First-principles data

r2SCAN+rVV10 with HSE06 band edges predicts that the V(110)/LiTaO3(11−20) (lithium niobate type) interface has an electron barrier of 1.02 eV.